formula; symmetry; case; method; result
monoclinic Br6K2LiNp; P2_1/c; -; r2SCAN+U; magnetic moment at the Np site 3.77 Bohr magnetons
RbPb2NpI8; P2/m; -; r2SCAN+U; "closest Np–I contact distance 3.12 Å; closest Pb–I contact distance 3.17 Å; closest Rb–I contact distance 3.55 Å"
Zn3Ga3Sn; P63/mmc; 119Sn Mössbauer spectrum; r²SCAN; "Sn IS vs. CaSnO3 or SnO2 2.52 mm/s; Mössbauer quadrupole splitting of tin 0.14 mm/s"
orthorhombic Ca3Ru; Cmcm; Ru-99 Mossbauer data; r2SCAN+rVV10; "Ru Mössbauer shift δ (w.r.t. Ru metal) -0.12 mm/s; Ru quadrupole coupling constant -0.14 mm/s; Ru-site V_zz -1.79 ×10²¹ V/m²; EFG asymmetry parameter η at the Ru site 0.20"
monoclinic Cu3O16P4Sb; Pm; -; r²SCAN; ΔH_f -1.73 eV/atom
cubic BaBi12Pd4; Im-3; -; r2SCAN+rVV10; "free-carrier plasma energy without interband screening 3.94 eV; ħω of the lowest plasmon 12.22 eV; −Re(ε)/Im(ε) at a wavelength of 633 nm 0.49; opaque-surface solar absorptance α_sol 34 %; daylight transmission at 10 nm thickness 22 %; average interband ε₂ between 800 and 2500 nm 45"
NiPd6Al2; Fmmm; -; r²SCAN; volume per atom 14.1 Å3/atom
triclinic C9H13NO3; P-1; -; r2SCAN+rVV10; "valence-band hole effective mass at an angle of 5° to the reciprocal axis c* 2.4 mₑ; hole mass 14° off [1−10] 4.9 mₑ; hole effective mass at 19 degrees from the crystallographic a direction 13 mₑ"
tetragonal GeTh2; I4/mcm; -; r²SCAN; "Drude plasma energy ħΩ_p 3.83 eV; Fermi-surface rms average of v_F 5.13 ×10⁵ m/s; product of resistivity and mean free path 18.0 ×10⁻¹⁶ Ω m²; lowest Drude plasma frequency 3.44 eV; highest plasma frequency ω_p in any direction 4.52 eV; ρλ product along the best axis 13.9 ×10⁻¹⁶ Ω m²"
monoclinic I8Sr3Tl2; C2/m; -; r2SCAN+rVV10; "effective mass of holes in the [10−1] direction 1.7 mₑ; hole effective mass along [010] 4.0 mₑ; valence-band hole effective mass at an angle of 22° to the reciprocal axis c* 4.6 mₑ"
tetragonal Au3CuGa4Y2; P-4m2; -; r²SCAN; "average Y Bader charge 1.80 e; average Cu Bader charge -0.28 e; average Au Bader charge -1.39 e; average Ga Bader charge 0.21 e"
monoclinic MgPtZn11; C2/m; -; r²SCAN; "average Mg Bader charge 1.62 e; average Pt Bader charge -1.36 e; average Zn Bader charge -0.02 e"
SrMnSeO6; P312; -; r2SCAN+U; CBM effective mass 2.50 mₑ
Rb2AgTaS4; Fddd; -; r2SCAN+rVV10 shifted to the HSE06 gap; "refractive index n_a at 589 nm 2.28; n_b(589 nm) 2.18; refractive index at 589 nm for light polarized along c 2.15"
tetragonal AuCoZr4; P4/mmm; -; r²SCAN; "electron occupation of the 4d subshell per zirconium atom 3.1; band center ε_4d − E_F of occupied Zr states -1.54 eV; electron occupation of the 3d subshell per cobalt atom 7.8; band center ε_3d − E_F of occupied Co states -2.27 eV; electron occupation of the 5d subshell per gold atom 9.6; band center ε_5d − E_F of occupied Au states -5.22 eV"
ThAg2; P6/mmm; -; r²SCAN; "free-carrier plasma energy without interband screening 4.03 eV; minimum unscreened ħω_p over polarizations 3.92 eV; ħω of the lowest plasmon 11.30 eV; −Re(ε)/Im(ε) at a wavelength of 633 nm 0.77; opaque-surface solar absorptance α_sol 34 %; daylight transmission at 10 nm thickness 30 %"
β1-F6K2Th; -; -; r²SCAN; "magnitude of e²qQ/h at the Th site 522 MHz; highest Th NQR frequency 156 MHz"
hexagonal Au9Ga13Sr4; P-6m2; -; r²SCAN; electronic density of states at the Fermi level N(E_F) 0.36 per eV per atom
CsTi5Te8; C2/m; -; r2SCAN+rVV10; "product of resistivity and electron mean free path along the least favourable axis 146 ×10⁻¹⁶ Ω m²; current spin polarization 82 %"
tetragonal Al7GaLa2; P-4m2; -; r²SCAN; "La-site V_zz 3.52 ×10²¹ V/m²; EFG asymmetry parameter η at the La site 0.22; magnitude of e²qQ/h at the La site 17.6 MHz; highest La NQR frequency 3.74 MHz; Ga-site V_zz -4.97 ×10²¹ V/m²; EFG asymmetry parameter η at the Ga site 0.00"
FeCoNi6; P4/mmm; -; r²SCAN; "product of resistivity and electron mean free path along the least favourable axis 8.34 ×10⁻¹⁶ Ω m²; current spin polarization 72 %"
Ca2MgPt3Al4; P-4m2; -; r²SCAN; "shear elastic modulus 23.1 GPa; tensile modulus 64.1 GPa; Poisson's ratio σ 0.39; mass density 6.87 g cm⁻³; bulk modulus 92.7 GPa; universal elastic anisotropy (A_U) 3.6"
orthorhombic CoPt; Pmma; -; r²SCAN; "interband ε_2 at 0.5 eV 38; interband ε_2 at 0.75 eV 30; interband ε_2 at 1 eV 33; interband ε_2 at 1.25 eV 40; interband ε_2 at 1.5 eV 39; interband ε_2 at 2 eV 31"
monoclinic Ag2CdS2Se2Sn; C2; -; r2SCAN+rVV10; bulk modulus 54.3 GPa